Task: estimate the r2SCAN + spin-orbit coupling result for negative charge carriers (e⁻) in ZrGeSe3S (Cmc21) (remark: The undoped crystal's own electrons and holes change the coefficient by 10 μV/K or more up to 10¹⁸ per cm³ at 900 K, and the second set's often at heavier doping and lower temperature too. Those values hang on the gap, and on giving electrons and holes the same relaxation time. r2SCAN usually makes a gap too narrow. HSE06 gives these bands a gap of 1.24 eV).
Answer: Seebeck coefficient at 900 K (doping 1e+18 per cm³) -400 μV/K, Seebeck coefficient at 900 K (doping 1e+19 per cm³) -485 μV/K, Seebeck coefficient at 900 K (doping 1e+20 per cm³) -294 μV/K and Seebeck coefficient at 900 K (doping 1e+21 per cm³) -107 μV/K

Task: estimate the r2SCAN + spin-orbit coupling result for hole carriers in chalcopyrite cadmium tin arsenide (I-42d) (remark: The undoped crystal's own electrons and holes change the coefficient by 10 μV/K or more up to 10¹⁹ per cm³ at 300 K, up to 10¹⁹ at 600 K and up to 10²⁰ at 900 K, and the second set's often at heavier doping and lower temperature too. Those values, of which some even have their sign reversed, hang on the gap, and on giving electrons and holes the same relaxation time. r2SCAN usually makes a gap too narrow. HSE06 gives these bands a gap of 0.25 eV).
Answer: Seebeck coefficient at 900 K (doping 1e+18 per cm³) -45 μV/K, Seebeck coefficient at 900 K (doping 1e+19 per cm³) 61 μV/K, Seebeck coefficient at 900 K (doping 1e+20 per cm³) 228 μV/K and Seebeck coefficient at 900 K (doping 1e+21 per cm³) 110 μV/K

Task: estimate the HSE06 + spin-orbit coupling result for electrons in HgCd2S3 (Cc).
Answer: Seebeck coefficient at 900 K (doping 1e+18 per cm³) -392 μV/K, Seebeck coefficient at 900 K (doping 1e+19 per cm³) -205 μV/K and Seebeck coefficient at 900 K (doping 1e+20 per cm³) -72 μV/K

Q: What does r2SCAN + spin-orbit coupling give for negative charge carriers (e⁻) in K3(SeO4)F (I4/mcm)?
A: The Seebeck coefficient at 900 K (doping 1e+18 per cm³) is -584 μV/K, the Seebeck coefficient at 900 K (doping 1e+19 per cm³) is -387 μV/K, the Seebeck coefficient at 900 K (doping 1e+20 per cm³) is -198 μV/K and the Seebeck coefficient at 900 K (doping 1e+21 per cm³) is -59 μV/K.